gas-phase reaction Hf(MeCp)2(CH3)2 + cyclo[OSiH2OSiH2] → Hf(OSiH2OSiH2CH3)(MeCp)2(CH3), second reactant: a molecular model of a siloxane ring of two Si; surface modeled: silica by r²SCAN-D4//ωB97X-D3(BJ) (remark: not checked against measurements) → ΔH‡(298 K) relative to separated reactants on the singlet surface 9.6 kJ/mol
gas-phase reaction Ga(dmap) + H2O → Ga(OH) + Hdmap, dmap: 1-dimethylamino-2-propoxo by ωB97M(2)//PBE0-D3(BJ) (remark: not checked against measurements; the saddle lies below the separated products; the reactants first form a complex; the barrier from the reactants' complex may be much higher) → Δ‡H (one step, 298 K, from separated reactants) -11.9 kJ/mol
ligand-exchange pathway from ZrCl<sub>4</sub> + Si<sub>2</sub>H<sub>6</sub> to ZrHCl<sub>3</sub> + SiH<sub>3</sub>SiH<sub>2</sub>Cl in the gas phase by r²SCAN-D4//ωB97X-D3(BJ) (remark: not checked against measurements; the saddle lies below the separated products) → ΔH‡(298 K) relative to separated reactants on the singlet surface 110.7 kJ/mol
the gas-phase reaction SiH3(NiPr2) → SiH2 + HNiPr2 by CCSD(T)//PBE0-D3(BJ) (remark: not checked against measurements) → one-step enthalpy of the transition state relative to the reactants at 298 K 271.2 kJ/mol
gas-phase reaction Rh(EtCp)(CO)2 + H2 → RhH(CO)2 + EtCpH by r²SCAN-D4//PBE0-D3(BJ) (remark: not checked against measurements; the saddle lies below the separated products; oxidative addition wasn't searched) → Δ‡H (one step, 298 K, from separated reactants) 135.2 kJ/mol
gas-phase protolysis Ir(acac)(CO)2 + HCOOH → Ir(HCOO)(CO)2 + Hacac, Hacac: acetylacetone (enol), acac: acetylacetonate by PBE0-D3(BJ)//ωB97X-D3(BJ) (remark: the same calculation in ωB97M-V missed its lab check on activation energies; the saddle lies below the separated products; a lower saddle may exist) → ΔH‡(298 K) relative to separated reactants on the singlet surface 26.1 kJ/mol
gas-phase reaction Zn(OtBu)2 → Zn(OH)(OtBu) + Me2C=CH2 by ωB97M-V//PBE0-D3(BJ) (remark: not checked against measurements) → one-step enthalpy of the transition state relative to the reactants at 298 K 249.5 kJ/mol, Gibbs free energy of activation at 298 K and 1 bar (one step) 244 kJ/mol, Gibbs free energy of activation at 500 K and 1 bar (one step) 241 kJ/mol, Gibbs free energy of activation at 700 K and 1 bar (one step) 237 kJ/mol
gas-phase abstraction from SnCl<sub>4</sub> by SiH<sub>3</sub> to form SnCl<sub>3</sub> and SiH<sub>3</sub>Cl by PW6B95-D3(BJ)//ωB97X-D3(BJ) (remark: the same calculation in ωB97M-V missed its lab check on activation energies) → H(TS) − H(separated reactants) at 298 K on the doublet (S = 1/2) surface -8.0 kJ/mol
the gas-phase reaction Hf(nBu)Cl3 → HfHCl3 + C4H8, C4H8: 1-butene by CCSD(T)//PBE0-D3(BJ) (remark: not checked against measurements; the saddle lies below the separated products) → one-step enthalpy of the transition state relative to the reactants at 298 K 115.0 kJ/mol
the gas-phase reaction SiH2(NEt2)2 + HF → SiH2F(NEt2) + HNEt2 by PBE0-D3(BJ) (remark: not checked against measurements; the barrier from the reactants' complex may be much higher) → Δ‡H (one step, 298 K, from separated reactants) 2.4 kJ/mol, ΔS‡ (298 K, 1 bar), one step, relative to separated reactants -158 J/(mol K)
gas-phase reaction HfCp2Cl2 + HOSiH2OSiH2OH → Hf(OSiH2OSiH2OH)CpCl2 + CpH, second reactant: a molecular model of a pair of neighbouring silanols; surface modeled: silica by ωB97M-V//ωB97X-D3(BJ) (remark: not checked against measurements; a proton relay through the neighboring OH wasn't searched, and can be far lower) → ΔH‡(298 K) relative to separated reactants on the singlet surface 39.8 kJ/mol
the gas-phase reaction Ca(OiPr)2 → Ca(OH)(OiPr) + propene by ωB97M(2)//PBE0-D3(BJ) (remark: not checked against measurements) → one-step enthalpy of the transition state relative to the reactants at 298 K 269.6 kJ/mol
the gas-phase reaction As(OMe)3 → AsH(OMe)2 + HCHO by ωB97M-V//PBE0-D3(BJ) (remark: not checked against measurements) → one-step enthalpy of the transition state relative to the reactants at 298 K 223.1 kJ/mol, Gibbs free energy of activation at 298 K and 1 bar (one step) 228 kJ/mol, Gibbs free energy of activation at 500 K and 1 bar (one step) 230 kJ/mol, Gibbs free energy of activation at 700 K and 1 bar (one step) 231 kJ/mol
gas-phase oxidative addition MoCp2 + NH3 → MoH(NH2)Cp2 by r²SCAN-D4//ωB97X-D3(BJ) (remark: the same calculation in ωB97M-V missed its lab check on activation energies) → activation enthalpy at 298 K relative to the separated reactants on the triplet surface 126.3 kJ/mol
oxidative addition RhCl(CO)<sub>2</sub>(g) + H<sub>2</sub>O(g) → RhH(OH)Cl(CO)<sub>2</sub>(g) by PW6B95-D3(BJ)//ωB97X-D3(BJ) (remark: the same calculation in ωB97M-V missed its lab check on activation energies) → ΔH‡(298 K) relative to separated reactants on the singlet surface 75.7 kJ/mol
the gas-phase reaction GaH2(NHMe) → GaH + MeNH2 by PBE0-D3(BJ) (remark: not checked against measurements) → one-step enthalpy of the transition state relative to the reactants at 298 K 246.5 kJ/mol, ΔS^‡ for one step at 298 K, 1 bar 3 J/(mol K)
the gas-phase reaction Si(nPr)Cl3 + HF → SiFCl3 + C3H8 by ωB97M(2)//PBE0-D3(BJ) (remark: not checked against measurements; the barrier from the reactants' complex may be much higher) → Δ‡H (one step, 298 K, from separated reactants) 175.0 kJ/mol
the gas-phase reaction CuEt → CuH + C2H4 by CCSD(T)//PBE0-D3(BJ) (remark: not checked against measurements) → one-step enthalpy of the transition state relative to the reactants at 298 K 162.7 kJ/mol
gas-phase reaction Ga(vinyl)3 → GaH(vinyl)2 + C2H2 by PBE0-D3(BJ) (remark: not checked against measurements) → one-step enthalpy of the transition state relative to the reactants at 298 K 221.7 kJ/mol, ΔS^‡ for one step at 298 K, 1 bar 9 J/(mol K)
oxidative addition Ni(CO)<sub>3</sub>(g) + Si<sub>2</sub>H<sub>6</sub>(g) → Ni(SiH<sub>3</sub>)<sub>2</sub>(CO)<sub>3</sub>(g) by CCSD(T)//ωB97X-D3(BJ) (remark: the same calculation in ωB97M-V missed its lab check on activation energies; its basis overbinds saddles with such heavy atoms, so the barrier is probably too low) → ΔH‡(298 K) relative to separated reactants on the singlet surface 1.6 kJ/mol
gas-phase reaction MoCl5 + HOSiH2OSiH2OH → Mo(OSiH2OSiH2OH)Cl4 + HCl, second reactant: a molecular model of a pair of neighbouring silanols; surface modeled: silica by PW6B95-D3(BJ)//ωB97X-D3(BJ) (remark: not checked against measurements; a proton relay through the neighboring OH wasn't searched, and can be far lower) → H(TS) − H(separated reactants) at 298 K on the doublet (S = 1/2) surface -8.5 kJ/mol
the gas-phase reaction BH2OCH(CH2N(CH3)2)(CH3) → CH3N(CH3)CH2CHCH2 + BH2OH by PBE0-D3(BJ) (remark: the same calculation in ωB97M-V missed its lab check on main-group barriers) → Eyring activation enthalpy at 298 K (single step) 251.5 kJ/mol, activation entropy ΔS‡ at 298 K, 1 bar, one step -4 J/(mol K)
gas-phase reaction Al(NEtMe)3 + H2O → Al(NEtMe)2(OH) + HNEtMe by ωB97M-V//PBE0-D3(BJ) (remark: not checked against measurements; the saddle lies below the separated products; the reactants first form a complex; the barrier from the reactants' complex may be much higher) → Δ‡H (one step, 298 K, from separated reactants) -57.4 kJ/mol, ΔG‡ (298 K, 1 bar), one step, relative to separated reactants -6 kJ/mol, ΔG‡ (500 K, 1 bar), one step, relative to separated reactants 29 kJ/mol, ΔG‡ (700 K, 1 bar), one step, relative to separated reactants 63 kJ/mol
ligand-exchange pathway from AlH(CH<sub>3</sub>)<sub>2</sub> + Si<sub>2</sub>H<sub>6</sub> to AlH<sub>2</sub>(CH<sub>3</sub>) + CH<sub>3</sub>SiH<sub>2</sub>SiH<sub>3</sub> in the gas phase by PBE0-D3(BJ)//ωB97X-D3(BJ) (remark: not checked against measurements) → ΔH‡(298 K) relative to separated reactants on the singlet surface 71.8 kJ/mol
gas-phase reaction MoOF4 + H2 → Mo(O)HF3 + HF by r²SCAN-D4//PBE0-D3(BJ) (remark: not checked against measurements) → Δ‡H (one step, 298 K, from separated reactants) 157.2 kJ/mol
gas-phase reaction IrCl(PF3)2 + H2 → IrH(PF3)2 + HCl by ωB97M-V//PBE0-D3(BJ) (remark: not checked against measurements; the saddle lies below the separated products; oxidative addition wasn't searched) → Δ‡H (one step, 298 K, from separated reactants) 26.9 kJ/mol, ΔG‡ (298 K, 1 bar), one step, relative to separated reactants 59 kJ/mol, ΔG‡ (500 K, 1 bar), one step, relative to separated reactants 81 kJ/mol, ΔG‡ (700 K, 1 bar), one step, relative to separated reactants 103 kJ/mol
gas-phase reaction BiH2(OMe) → BiH3 + HCHO by ωB97M-V//PBE0-D3(BJ) (remark: not checked against measurements) → one-step enthalpy of the transition state relative to the reactants at 298 K 213.1 kJ/mol, Gibbs free energy of activation at 298 K and 1 bar (one step) 214 kJ/mol, Gibbs free energy of activation at 500 K and 1 bar (one step) 214 kJ/mol, Gibbs free energy of activation at 700 K and 1 bar (one step) 214 kJ/mol
oxygen atom transfer between CrO<sub>2</sub>Cl<sub>2</sub> and CO to give CrOCl<sub>2</sub> and CO<sub>2</sub> in the gas phase by ωB97M-V//ωB97X-D3(BJ) (remark: this method missed its lab check on activation energies; spin-contaminated) → ΔH‡(298 K) relative to separated reactants on the singlet surface 83.3 kJ/mol
gas-phase reaction BiH2(NEtMe) → BiH2(NHMe) + C2H4 by ωB97M(2)//PBE0-D3(BJ) (remark: not checked against measurements) → one-step enthalpy of the transition state relative to the reactants at 298 K 252.6 kJ/mol
gas-phase reaction AlH2(iPr) → AlH3 + propene by ωB97M-V//PBE0-D3(BJ) (remark: this method missed its lab check) → one-step enthalpy of the transition state relative to the reactants at 298 K 114.2 kJ/mol, Gibbs free energy of activation at 298 K and 1 bar (one step) 119 kJ/mol, Gibbs free energy of activation at 500 K and 1 bar (one step) 121 kJ/mol, Gibbs free energy of activation at 700 K and 1 bar (one step) 123 kJ/mol
gas-phase reaction Zr(NEtMe)(OMe)3 → Zr(NHMe)(OMe)3 + C2H4 by r²SCAN-D4//PBE0-D3(BJ) (remark: not checked against measurements) → one-step enthalpy of the transition state relative to the reactants at 298 K 267.8 kJ/mol
gas-phase reaction Ir(hfac)(C2H4)2 + H2 → IrH(C2H4)2 + Hhfac, hfac: hexafluoroacetylacetonato by ωB97M(2)//PBE0-D3(BJ) (remark: not checked against measurements; the saddle lies below the separated products; oxidative addition wasn't searched) → Δ‡H (one step, 298 K, from separated reactants) 113.4 kJ/mol